Calculated properties

•Si≡C3 center with S added close to the SiO2/4H-SiC{0001} interface, 0.8 Å into the 4H-SiC from its (0001) silicon-face interface with SiO2 (interface 1)
functional: TASK
remark: one site in one model; a lower structure may be missing; the passivant also bonds to other atoms; its rebonding leaves an atom further out short of a bond; the same calculation in HSE06 missed its lab check
0/-1 trap level above the valence band edge of 4H-SiC: 0.90 eV